First-principles data

r²SCAN+rVV10 run on orthorhombic holmium nickel antimonide Ho5NiSb2 (Pnma) finished: electrons per atom (filled shells, Sb 5p) = 3.8, band centre from the Fermi level (filled shells, Sb 5p) = -3.25 eV